r2SCAN+rVV10 predicts that Tl4BaTe7 (space group C2, No. 5) has a calculated Kane energy E_P of the lowest direct interband transition of 0.16 eV.
r2SCAN+rVV10 gives LiGaAs4 (space group P21/c, No. 14) (gap: G0W0, wavelength: 589, thickness: 30) a calculated Kane energy E_P of the lowest direct interband transition of 0.02 eV.
r²SCAN predicts that Dy2S3 (space group R-3c, No. 167) (remark: 4f levels left out) has a calculated Kane energy E_P of the lowest direct interband transition of 0.56 eV.
r2SCAN+rVV10 predicts that orthorhombic InS has a calculated Kane energy E_P of the lowest direct interband transition of 4.12 eV.
r2SCAN+U predicts that Ta2V4O9 (space group R-3c, No. 167) has a calculated Kane energy E_P of the lowest direct interband transition of 0.07 eV, a calculated absorption onset relative to the band gap of 0.15 eV, an optical anisotropy Δn (589 nm) of 0.499 and an index of refraction n for 589 nm light of 2.86.
r²SCAN predicts that Ca3IrO6 (space group R-3, No. 148) has a calculated Kane energy E_P of the lowest direct interband transition of 0.00 eV.
r2SCAN+U predicts that Ba2FeScO6 (space group P63mc, No. 186) has a calculated Kane energy E_P of the lowest direct interband transition of 0.01 eV, a calculated absorption onset relative to the band gap of 0.29 eV, an optical anisotropy Δn (589 nm) of 0.285 and an index of refraction n for 589 nm light of 3.03.
r²SCAN gives NaAgF4 (space group I4/mcm, No. 140) (gap: G0W0, wavelength: 193, thickness: 500) a calculated Kane energy E_P of the lowest direct interband transition of 0.00 eV.